compound & space group & system & method & result \\
\hline
Y$_{2}$HfPt$_{3}$Si$_{4}$ & P$\bar{4}$m2 & - & DFT-LDA & density of states within about 0.4 eV of the Fermi level 0.353 states/eV per atom \\
HfTiSe$_{3}$Te & Pm & neutral missing Se atom (site 2 of 3), 24-site supercell & optB88-vdW & density of states within about 0.4 eV of the Fermi level 0.523 states/eV per atom \\
ZrTi$_{2}$N$_{3}$ & P$\bar{3}$m1 & Bi-for-Zr substitution, site fraction 1/8 & r2SCAN meta-GGA & density of states within about 0.4 eV of the Fermi level 0.394 states/eV per atom \\
La$_{4}$Pt & I4/m & neutral interstitial C atom, 25-site supercell & r2SCAN meta-GGA & density of states within about 0.4 eV of the Fermi level 1.173 states/eV per atom \\
GdNi$_{2}$ & Fd$\bar{3}$m & Ca-for-Gd substitution, Ca doping level: 12.5% & DFT (PBEsol) & density of states within about 0.4 eV of the Fermi level 0.728 states/eV per atom; spin polarisation near the Fermi level -0.61 %; net spin moment of the cell 49.22 μB; largest spin moment on one atom 6.988 μB \\
Sc$_{3}$Pd$_{2}$In$_{4}$ & P3 & Hf-for-Sc substitution, site fraction 1/9 & DFT (PBEsol) & density of states within about 0.4 eV of the Fermi level 0.446 states/eV per atom \\
NbBSe & R-3m & neutral B vacancy, 24-atom cell & DFT-LDA & density of states within about 0.4 eV of the Fermi level 0.310 states/eV per atom \\
BaMgAu$_{2}$Al$_{2}$ & P$\bar{3}$m1 & K-for-Ba substitution, site fraction 1/9 & r2SCAN+SOC & density of states within about 0.4 eV of the Fermi level 0.384 states/eV per atom \\
TiAu$_{8}$ & I4/mmm & Pd-for-Au substitution (next to 11 Au and 1 Ti), site fraction 1/24 & r2SCAN meta-GGA & density of states within about 0.4 eV of the Fermi level 0.667 states/eV per atom \\
ScHf$_{3}$Pt$_{12}$ & P4/mmm & - & MS1 & density of states within about 0.4 eV of the Fermi level 0.297 states/eV per atom \\
MnRu$_{4}$Ge$_{3}$ & I4/mmm & - & DFT (PBEsol) & density of states within about 0.4 eV of the Fermi level 0.468 states/eV per atom; largest spin moment on one atom 3.049 μB \\
Ba4As & I4/m & neutral As vacancy, 25-atom cell & WC & density of states within about 0.4 eV of the Fermi level 0.985 states/eV per atom \\
G-phase MnAl$_{12}$ & - & Co-for-Al substitution, Co doping level: 8.33% & DFT (PBEsol) & density of states within about 0.4 eV of the Fermi level 0.499 states/eV per atom \\
TaIr$_{5}$ & Cmmm & neutral Ir on the Ta site, 36-site supercell & r2SCAN meta-GGA & density of states within about 0.4 eV of the Fermi level 0.733 states/eV per atom \\
Rh$_{2}$AgZn$_{3}$ & P4/mmm & neutral Ag on the Rh site, 24-site supercell & HSE06 hybrid DFT & density of states within about 0.4 eV of the Fermi level 0.200 states/eV per atom \\
Ba$_{2}$Cd & I4/mmm & Sn-for-Cd substitution, site fraction 1/9 & DFT (PBEsol) & density of states within about 0.4 eV of the Fermi level 0.989 states/eV per atom \\